DFT results

hexagonal BaMg2 [P6_3/mmc] | AM05 | N(E) within ~0.4 eV of EF: 0.800 states/eV per atom
NaBiSn2O6 [R3] | MACE-MPA-0 (machine-learned potential) | V/N: 13 A^3/atom
orthorhombic WMoTe4 [Pmma] | PBE (remark: doubtful: it includes the strain energy of another functional's geometry) | formation energy per atom: -0.2 eV/atom
trigonal GaAlB2N4 [P3m1], (11-20) face, d_slab = 7.2 Å | optB88-vdW | EA: 3.3 eV